Simulation summary

crystal	space group	system	theory	result
ordered SnSe0.5Te0.5	Pmc2_1, orthorhombic	-	r2SCAN	enthalpy of formation -0.34 eV atom⁻¹
PtSn4S10	P-3m1, trigonal	neutral missing Sn atom (VSn) (site 1 of 2), 45-atom simulation cell, with respect to the elemental phases	r2SCAN+D3(BJ)	formation enthalpy 6.20 eV